First-principles data

| compound | symmetry | system | method | remark | result | observed |
|---|---|---|---|---|---|---|
| tetragonal TiMoN | #129 | in the HfMoN lattice | SG4 | - | lowest zone-center optical phonon frequency (negative if imaginary) 133.9 1/cm | - |
| tetragonal Mn2Fe2Ni | #107 | -0.5% [001] uniaxial strain | GGA-PBEsol | doubtful | lowest zone-center optical phonon frequency (negative if imaginary) 122.4 1/cm | - |
| cubic Al3BN4 | #215 | at a pressure of 4.5 GPa | r²SCAN | - | lowest zone-center optical phonon frequency (negative if imaginary) 351.1 1/cm; average ε∞ 4.462; long-wavelength index of refraction (isotropic average) 2.112; birefringence Δn (ne − no) 0.000 | - |
| orthorhombic SiO2 (silicon dioxide) | #72 | - | GGA-PBEsol | - | lowest zone-center optical phonon frequency (negative if imaginary) -41.18 1/cm; average ε∞ 2.423; long-wavelength index of refraction (isotropic average) 1.556 | SiO2 (amorphous): electronic permittivity = 2.13 (293 K, square of refractive index); SiO2 (quartz): refractive index = 1.544 (at 589 nm, single tabulated index) |
| wurtzite CdTe | P63mc | +4.5% shear strain between [11-20] and [1-100] | AM05 | - | lowest zone-center optical phonon frequency (negative if imaginary) 28.76 1/cm | - |
| orthorhombic Mo2Ru2CoIrSi6 | #42 | - | r²SCAN | - | lowest zone-center optical phonon frequency (negative if imaginary) 119.8 1/cm | - |
| beta-elemental tin | - | ε = +1% along [001], all other strain components zero | r²SCAN | - | lowest zone-center optical phonon frequency (negative if imaginary) 49.41 1/cm | - |
| hexagonal gallium sesquisulfide | - | (0001) biaxial strain, ε = +2% | r²SCAN | - | lowest zone-center optical phonon frequency (negative if imaginary) 45.18 1/cm; average ε∞ 5.341; long-wavelength index of refraction (isotropic average) 2.311; birefringence Δn (ne − no) 0.019 | unstrained Ga2S3 (β, monoclinic, Cc): size of the birefringence = 0.0239 (single crystal); unstrained Ga2S3 (γ, F-43m): electronic permittivity = 5.8 (298 K, infrared reflectivity) |
| CsLuO2 | P63/mmc | on the lattice of RbLuO2 | GGA-PBEsol | - | lowest zone-center optical phonon frequency (negative if imaginary) 43.84 1/cm | - |
| tetragonal Ti2VBi | #123 | - | PET-OMat-S (machine-learned potential) | - | lowest zone-center optical phonon frequency (negative if imaginary) 124.9 1/cm | - |
| tetragonal TiZnBi | #139 | - | LDA | - | lowest zone-center optical phonon frequency (negative if imaginary) 68.83 1/cm | - |
| tetragonal Rh2PdZn3 | #123 | - | PET-OMat-S (machine-learned potential) | - | lowest zone-center optical phonon frequency (negative if imaginary) 98.48 1/cm | - |
| tetragonal Rb2HgSiSe4 | #121 | in the K2HgSiSe4 lattice | HSE06 | - | lowest zone-center optical phonon frequency (negative if imaginary) 38.86 1/cm | - |
| hexagonal Ti3Cu4Ge2 | #189 | - | GGA-PBEsol | - | lowest zone-center optical phonon frequency (negative if imaginary) 98.46 1/cm | - |
| monoclinic Ba2In2O5 (barium indium oxide) | #12 | - | r²SCAN | - | lowest zone-center optical phonon frequency (negative if imaginary) 83.86 1/cm; average ε∞ 4.085; long-wavelength index of refraction (isotropic average) 2.021 | - |
| TiIrCoGe | I-4m2 | +1% uniaxial strain along [001] | GGA-PBEsol | - | lowest zone-center optical phonon frequency (negative if imaginary) 118.0 1/cm | - |
| orthorhombic Ag2In | #63 | (001) biaxial strain, ε = -0.75% | SevenNet-0 (machine-learned potential) | - | lowest zone-center optical phonon frequency (negative if imaginary) 42.35 1/cm | - |
| AlB2-type ZrB2 | P6/mmm | -2.4% uniaxial strain along [1-100], other dimensions held | r²SCAN | - | lowest zone-center optical phonon frequency (negative if imaginary) 455.1 1/cm | - |
| rhombohedral LaGaCO | #166 | - | r²SCAN | - | lowest zone-center optical phonon frequency (negative if imaginary) 77.81 1/cm | - |
| hexagonal ordered GaTe0.5Se0.5 | #187 | +2.4% [11-20] uniaxial strain | vdW-DF2 | - | lowest zone-center optical phonon frequency (negative if imaginary) 16.21 1/cm | - |
| B2 NiMn | - | +4.5% [111] uniaxial strain | HSE06 | - | lowest zone-center optical phonon frequency (negative if imaginary) 212.7 1/cm | - |
| tetragonal RhCuAl3 | #107 | - | MACE-MPA-0 (machine-learned potential) | - | lowest zone-center optical phonon frequency (negative if imaginary) 90.00 1/cm | - |
| orthorhombic TiTa2C2 | #71 | - | HSE06 | - | lowest zone-center optical phonon frequency (negative if imaginary) 154.1 1/cm | - |
| RbLi2BiBr3Cl3 | P1 | -0.5% biaxial strain in the (100) plane | GGA-PBEsol | - | lowest zone-center optical phonon frequency (negative if imaginary) 38.36 1/cm; average ε∞ 3.184; long-wavelength index of refraction (isotropic average) 1.784 | - |
| tetragonal ordered Ba5Mg0.5Cd0.5 | #139 | - | GGA-PBEsol | - | lowest zone-center optical phonon frequency (negative if imaginary) 27.17 1/cm | - |
| ScAlN2 | P4/mmm | -0.8% biaxial strain in the (001) plane | N12 | - | lowest zone-center optical phonon frequency (negative if imaginary) 154.8 1/cm | - |
| alpha-V2O5 | Pmmn | +1.5% biaxial strain in the (100) plane | r²SCAN | - | lowest zone-center optical phonon frequency (negative if imaginary) 69.17 1/cm; average ε∞ 4.906; long-wavelength index of refraction (isotropic average) 2.215 | unstrained V2O5 (Pmmn): electronic permittivity = 4, refractive index = 2.42 |
| orthorhombic Na2SiS3 | #36 | in the Ag2SiS3 lattice | GGA-PBEsol | - | lowest zone-center optical phonon frequency (negative if imaginary) -53.76 1/cm; average ε∞ 4.088; long-wavelength index of refraction (isotropic average) 2.022 | - |
| RbZnLuBr6 | P312 | - | GGA-PBEsol | - | lowest zone-center optical phonon frequency (negative if imaginary) 34.69 1/cm; average ε∞ 3.234; long-wavelength index of refraction (isotropic average) 1.798; birefringence Δn (ne − no) -0.174 | - |
| orthorhombic ordered RhCd0.5Hg1.5 | #65 | -1.5% [010] uniaxial strain | GGA-PBEsol | - | lowest zone-center optical phonon frequency (negative if imaginary) 70.68 1/cm | - |
| monoclinic ordered Hg0.5Cd0.5Se | #8 | at a pressure of 4 GPa | Stillinger-Weber (force field) | - | lowest zone-center optical phonon frequency (negative if imaginary) 53.84 1/cm | - |
| triclinic SeTe2 | #1 | +1% biaxial (001) strain at constant perpendicular cell length | rVV10 | - | lowest zone-center optical phonon frequency (negative if imaginary) 45.87 1/cm | - |